First-principles data

1. a-In–Ga–Zn–O with cation ratio In:Ga:Zn = 1:3:2, Zn atom (bonded to 4 O; 2.24 Å from the defect) at interstitial H (charge +1; as a hydroxyl; nearest metals Zn at 2.2 Å, Zn at 2.4 Å, Ga at 2.4 Å, Zn at 2.5 Å and Zn at 2.5 Å): r²SCAN (remark: not checked against measurements; a learned potential made the glass; without the cell's charged background, about 0.2 eV higher per unit of positive charge; with the core hole its sign may differ) ΔEB(Zn 1s, initial state) with respect to the pristine-film Zn average 0.64 eV, Zn 1s BE shift (initial state only, same atom, defective minus pristine) 0.21 eV
2. amorphous InGaZnO4 (cooled at 3 K/ps), Zn atom (bonded to 4 O; 2.72 Å from the defect) at interstitial H (charge -1; as H on metal; nearest metals Zn at 1.6 Å, Zn at 1.9 Å, In at 2.5 Å, Zn at 2.7 Å and In at 2.8 Å): r²SCAN (remark: not checked against measurements; a learned potential made the glass; usually not the lowest form at this charge; includes a lasting rearrangement of the glass; without the cell's charged background, about 0.2 eV higher per unit of positive charge; with the core hole its sign may differ) ΔEB(Zn 1s, initial state) with respect to the pristine-film Zn average -0.18 eV, Zn 1s BE shift (initial state only, same atom, defective minus pristine) 0.06 eV
3. a-In–Ga–Zn–O with cation ratio In:Ga:Zn = 2:1:2, Zn atom (bonded to 4 O; 3.29 Å from the defect) at an O vacancy holding one H (charge -1; as H on metal; the missing O was bonded to 2 In and 2 Zn; nearest metals Zn at 2.0 Å, In at 2.1 Å, In at 2.3 Å, Zn at 2.4 Å and Ga at 2.7 Å): r²SCAN (remark: not checked against measurements; a learned potential made the glass; it may ionize in a larger cell; metals trap two of the electrons, and in HSE06 such forms are almost never as stable as charge +1; without the cell's charged background, about 0.2 eV higher per unit of positive charge; with the core hole its sign may differ) ΔEB(Zn 1s, initial state) with respect to the pristine-film Zn average 0.02 eV, Zn 1s BE shift (initial state only, same atom, defective minus pristine) 0.06 eV
4. amorphous In-Zn oxide (In:Zn = 1:1), Zn atom (neighbours O at 1.89, 1.91, 2.16 and 2.36 Å; H at 1.88 Å; nearest metal In at 3.17 Å; 1.86 Å from the defect) at an O vacancy holding one H (charge +1; as H on metal; the missing O was bonded to 1 In and 3 Zn; nearest metals Zn at 1.9 Å, In at 1.9 Å, Zn at 2.1 Å, Zn at 2.6 Å and Zn at 3.3 Å): r²SCAN (remark: not checked against measurements; a learned potential made the glass; without the cell's charged background, about 0.2 eV higher per unit of positive charge; with the core hole its sign may differ) ΔEB(Zn 1s, initial state) with respect to the pristine-film Zn average 0.41 eV, Zn 1s BE shift (initial state only, same atom, defective minus pristine) 0.58 eV
5. a-In–Ga–Zn–O with cation ratio In:Ga:Zn = 1:3:6, Zn atom (bonded to 5 O; 3.75 Å from the defect) at an O vacancy holding two H (charge +2; as one H on metal and a hydroxyl; the missing O was bonded to 1 Ga and 3 Zn; nearest metals Ga at 1.7 Å, Zn at 2.0 Å, Zn at 2.1 Å, Zn at 2.4 Å and Ga at 3.3 Å): r²SCAN (remark: not checked against measurements; a learned potential made the glass; includes a lasting rearrangement of the glass; without the cell's charged background, about 0.2 eV higher per unit of positive charge; with the core hole its sign may differ) ΔEB(Zn 1s, initial state) with respect to the pristine-film Zn average -0.29 eV, Zn 1s BE shift (initial state only, same atom, defective minus pristine) 0.24 eV
6. a-In–Ga–Zn–O with cation ratio In:Ga:Zn = 5:1:6, Zn atom (bonded to 4 O; 3.39 Å from the defect) at an O vacancy holding one H (charge +1; as H on metal; the missing O was bonded to 3 In; nearest metals In at 2.1 Å, In at 2.3 Å, In at 2.6 Å, In at 2.9 Å and In at 3.3 Å): r²SCAN (remark: not checked against measurements; a learned potential made the glass; without the cell's charged background, about 0.2 eV higher per unit of positive charge; with the core hole its sign may differ) ΔEB(Zn 1s, initial state) with respect to the pristine-film Zn average 0.20 eV, Zn 1s BE shift (initial state only, same atom, defective minus pristine) 0.02 eV
7. amorphous Ga-Zn mixed oxide with a molar Ga-to-Zn ratio of 1:2, Zn atom (bonded to 3 O and 1 H; to 4 O without the defect; 1.71 Å from the defect) at an O vacancy holding one H (charge +1; as H on metal; the missing O was bonded to 1 Ga and 3 Zn; nearest metals Ga at 1.8 Å, Zn at 1.9 Å, Zn at 2.4 Å, Zn at 3.0 Å and Zn at 3.2 Å): r²SCAN (remark: not checked against measurements; a learned potential made the glass; without the cell's charged background, about 0.2 eV higher per unit of positive charge; with the core hole its sign may differ) ΔEB(Zn 1s, initial state) with respect to the pristine-film Zn average 0.60 eV, Zn 1s BE shift (initial state only, same atom, defective minus pristine) 0.37 eV
8. amorphous In-Zn oxide (In:Zn = 1:5), Zn atom (bonded to 4 O; 3.63 Å from the defect) at an O vacancy holding one H (charge +1; as H on metal; the missing O was bonded to 1 In and 4 Zn; nearest metals Zn at 1.8 Å, Zn at 2.2 Å, In at 2.2 Å, Zn at 2.6 Å and Zn at 2.7 Å): r²SCAN (remark: not checked against measurements; a learned potential made the glass; without the cell's charged background, about 0.2 eV higher per unit of positive charge; with the core hole its sign may differ) ΔEB(Zn 1s, initial state) with respect to the pristine-film Zn average -0.29 eV, Zn 1s BE shift (initial state only, same atom, defective minus pristine) 0.00 eV
9. amorphous In-Zn oxide (In:Zn = 1:2), Zn atom (bonded to 4 O; 3.87 Å from the defect) at an O vacancy holding one H (charge -1; as H on metal; the missing O was bonded to 2 In and 2 Zn; nearest metals Zn at 1.9 Å, Zn at 2.0 Å, In at 2.2 Å, In at 2.4 Å and Zn at 3.3 Å): r²SCAN (remark: not checked against measurements; a learned potential made the glass; it may ionize in a larger cell; metals trap two of the electrons, and in HSE06 such forms are almost never as stable as charge +1; without the cell's charged background, about 0.2 eV higher per unit of positive charge; with the core hole its sign may differ) ΔEB(Zn 1s, initial state) with respect to the pristine-film Zn average 0.05 eV, Zn 1s BE shift (initial state only, same atom, defective minus pristine) 0.01 eV
10. amorphous In-Zn mixed oxide with a molar In-to-Zn ratio of 1:3, Zn atom (bonded to 4 O; 3.96 Å from the defect) at an O vacancy holding one H (charge -1; as H on metal; the missing O was bonded to 1 In and 3 Zn; nearest metals Zn at 1.5 Å, Zn at 1.8 Å, In at 2.0 Å, Zn at 2.5 Å and Zn at 3.1 Å): r²SCAN (remark: not checked against measurements; a learned potential made the glass; it may ionize in a larger cell; metals trap two of the electrons, and in HSE06 such forms are almost never as stable as charge +1; without the cell's charged background, about 0.2 eV higher per unit of positive charge; with the core hole its sign may differ) ΔEB(Zn 1s, initial state) with respect to the pristine-film Zn average 0.23 eV, Zn 1s BE shift (initial state only, same atom, defective minus pristine) -0.07 eV
11. amorphous Ga-Zn mixed oxide with a molar Ga-to-Zn ratio of 1:5, Zn atom (bonded to 4 O; 3.77 Å from the defect) (the higher in shift of 2 such) at an O vacancy (charge 0; the missing O was bonded to 4 Zn; nearest metals Zn at 1.6 Å, Zn at 1.7 Å, Zn at 1.7 Å, Zn at 1.9 Å and Zn at 3.7 Å): r²SCAN (remark: not checked against measurements; a learned potential made the glass; with the core hole its sign may differ) ΔEB(Zn 1s, initial state) with respect to the pristine-film Zn average 0.28 eV, Zn 1s BE shift (initial state only, same atom, defective minus pristine) -0.01 eV
12. a-In–Ga–Zn–O with cation ratio In:Ga:Zn = 3:1:2, Zn atom (bonded to 3 O; to 4 O without the defect; 1.83 Å from the defect) at an O vacancy (charge 0; the missing O was bonded to 1 In, 1 Ga and 2 Zn; nearest metals Ga at 1.7 Å, Zn at 1.8 Å, Zn at 1.9 Å, In at 2.6 Å and Ga at 3.3 Å): r²SCAN (remark: not checked against measurements; a learned potential made the glass; with the core hole its sign may differ) ΔEB(Zn 1s, initial state) with respect to the pristine-film Zn average 1.09 eV, Zn 1s BE shift (initial state only, same atom, defective minus pristine) 0.93 eV
13. amorphous In-Ga-Zn oxide (In:Ga:Zn = 1:1:2), Zn atom (bonded to 4 O; 3.17 Å from the defect) at interstitial H (charge -1; as H on metal; nearest metals Ga at 1.6 Å, Zn at 1.9 Å, Zn at 2.3 Å, In at 3.0 Å and Zn at 3.2 Å): r²SCAN (remark: not checked against measurements; a learned potential made the glass; usually not the lowest form at this charge; includes a lasting rearrangement of the glass; without the cell's charged background, about 0.2 eV higher per unit of positive charge; with the core hole its sign may differ) ΔEB(Zn 1s, initial state) with respect to the pristine-film Zn average 0.24 eV, Zn 1s BE shift (initial state only, same atom, defective minus pristine) 0.00 eV
14. a-In–Ga–Zn–O with cation ratio In:Ga:Zn = 4:2:3, Zn atom (neighbours O at 1.89, 1.96, 1.99 and 2.03 Å; nearest metal Zn at 2.94 Å), melt-quench model no. 6, without defects: r²SCAN (remark: not checked against measurements; a learned potential made the glass) ΔEB(Zn 1s, initial state) with respect to the pristine-film Zn average -0.29 eV
15. a-In–Ga–Zn–O with cation ratio In:Ga:Zn = 1:1:4, Zn atom (bonded to 4 O; 3.77 Å from the defect) at an O vacancy holding two H (charge 0; as two H on metals; the missing O was bonded to 2 Ga and 1 Zn; nearest metals Zn at 1.9 Å, Ga at 1.9 Å, Ga at 2.1 Å, Ga at 3.0 Å and Ga at 3.1 Å): r²SCAN (remark: not checked against measurements; a learned potential made the glass; includes a lasting rearrangement of the glass; with the core hole its sign may differ) ΔEB(Zn 1s, initial state) with respect to the pristine-film Zn average -0.01 eV, Zn 1s BE shift (initial state only, same atom, defective minus pristine) 0.04 eV
16. a-In–Ga–Zn–O with cation ratio In:Ga:Zn = 1:2:1, Zn atom (bonded to 5 O; 3.00 Å from the defect) at interstitial H (charge -1; as H on metal; nearest metals Zn at 1.7 Å, In at 2.0 Å, In at 2.6 Å, Zn at 3.0 Å and Ga at 3.1 Å): r²SCAN (remark: not checked against measurements; a learned potential made the glass; usually not the lowest form at this charge; without the cell's charged background, about 0.2 eV higher per unit of positive charge; with the core hole its sign may differ) ΔEB(Zn 1s, initial state) with respect to the pristine-film Zn average -0.25 eV, Zn 1s BE shift (initial state only, same atom, defective minus pristine) -0.03 eV